First-principles data

r²SCAN gives Si3C2Sn in Cm an electronic density of states near the Fermi level (within about 0.4 eV) of 0.074 states/eV per atom.
r²SCAN predicts that Ti3Nb3Al2C4 in #156 has an electronic density of states near the Fermi level (within about 0.4 eV) of 0.313 states/eV per atom.
r²SCAN+D3(BJ) gives ordered NbSe1.25S0.25Te0.5 in #1 an electronic density of states near the Fermi level (within about 0.4 eV) of 0.625 states/eV per atom.
HSE06 gives Y3LuGa2B2 in #8 an electronic density of states near the Fermi level (within about 0.4 eV) of 0.436 states/eV per atom and a maximum zone-centre phonon frequency ω_max of the modelled cell of 441.9 cm^-1.
LDA gives Y2Mn3FeAl4C2 in Fmmm an electronic density of states near the Fermi level (within about 0.4 eV) of 0.659 states/eV per atom, a spin polarization P close to the Fermi level of -7.61 % and a maximum site-projected spin moment of 0.983 μ_B.
optB88-vdW predicts that LaSc5N6 in P-3m1 has an electronic density of states near the Fermi level (within about 0.4 eV) of 0.079 states/eV per atom.
optB88-vdW predicts that Pb3Ge5 in #25 has an electronic density of states near the Fermi level (within about 0.4 eV) of 0.221 states/eV per atom.
MS1 gives HfTi2C3 in #156 an electronic density of states near the Fermi level (within about 0.4 eV) of 0.110 states/eV per atom.
PBEsol predicts that NbAgCoNi3 in #160 has an electronic density of states near the Fermi level (within about 0.4 eV) of 0.905 states/eV per atom, a GH of 107.3 GPa, an E_Hill of 278.1 GPa, a maximum zone-centre phonon frequency ω_max of the modelled cell of 408.1 cm^-1, an excess enthalpy over a mechanical mixture of F-43m NbAgCo4 and F-43m NbAgNi4 of 8.577 meV atom⁻¹ and a VRH Poisson's ratio of 0.295.
r²SCAN-L gives YbRu2Si2 in I4/mmm an electronic density of states near the Fermi level (within about 0.4 eV) of 0.349 states/eV per atom.
r²SCAN predicts that AgSn2 in #140 has an electronic density of states near the Fermi level (within about 0.4 eV) of 0.392 states/eV per atom.
LDA gives Co2AgAl2 in #12 an electronic density of states near the Fermi level (within about 0.4 eV) of 0.860 states/eV per atom, a spin polarization P close to the Fermi level of -43.10 % and a maximum site-projected spin moment of 1.105 μ_B.
PBEsol gives beta-PtAl an electronic density of states near the Fermi level (within about 0.4 eV) of 0.336 states/eV per atom.
PBEsol gives Zr8Fe3Ni in #89 an electronic density of states near the Fermi level (within about 0.4 eV) of 1.125 states/eV per atom, a GH of 31.72 GPa, an E_Hill of 87.88 GPa, a maximum zone-centre phonon frequency ω_max of the modelled cell of 260.5 cm^-1, an excess enthalpy over a mechanical mixture of I4/mcm Zr2Ni and I4/mcm Zr2Fe of 6.163 meV atom⁻¹ and a VRH Poisson's ratio of 0.385.
r²SCAN gives Ta2GaB in #8 an electronic density of states near the Fermi level (within about 0.4 eV) of 0.299 states/eV per atom.
r²SCAN gives ReOs7 in #187 an electronic density of states near the Fermi level (within about 0.4 eV) of 0.545 states/eV per atom, a GH of 276.7 GPa, an E_Hill of 684.4 GPa, a maximum zone-centre phonon frequency ω_max of the modelled cell of 216.3 cm^-1, a mixing energy relative to Re and Os in the P63/mmc structure of -46.59 meV atom⁻¹ and a VRH Poisson's ratio of 0.237.
LDA gives TiMoTe4 in #59 (on the lattice of ZrMoTe4) an electronic density of states near the Fermi level (within about 0.4 eV) of 0.771 states/eV per atom.
PBEsol gives Ga2SbTeSe3 in Cm an electronic density of states near the Fermi level (within about 0.4 eV) of 0.338 states/eV per atom and a maximum zone-centre phonon frequency ω_max of the modelled cell of 265.5 cm^-1.
WC gives Ca2RuZn3 in #166 an electronic density of states near the Fermi level (within about 0.4 eV) of 0.513 states/eV per atom.
WC gives ordered HfTa0.5Nb1.5N3 in #155 an electronic density of states near the Fermi level (within about 0.4 eV) of 0.316 states/eV per atom.
HISS+SOC gives LaAl3 in R-3m an electronic density of states near the Fermi level (within about 0.4 eV) of 0.283 states/eV per atom.
rSCAN gives ordered Zr1.5Ti0.5N in #38 an electronic density of states near the Fermi level (within about 0.4 eV) of 0.492 states/eV per atom.
TM predicts that ordered VSi0.75Ge0.25S in #121 has an electronic density of states near the Fermi level (within about 0.4 eV) of 0.596 states/eV per atom.
LDA gives YScAg2 in #123 an electronic density of states near the Fermi level (within about 0.4 eV) of 0.946 states/eV per atom.